DFT results

Calculations on Ag3Cr(NH3)6(CN)6·2H2O in P-1 with r2SCAN+rVV10 (remark: without LO-TO splitting) yield an ω_max(Γ) of 3761 cm-1.